| compound | space group | functional | remark | density of states within about 0.4 eV of the Fermi level [states/eV per atom] |
|---|---|---|---|---|
| TaW2MoSe8 | P-6m2 | GFN1-xTB (tight binding) | doubtful: it relaxed to a cell whose proportions differ from the given one's by over 8% | 0.313 |
| Ti6Hf2C5 | Cm, no. 8 | HSE06 | - | 0.344 |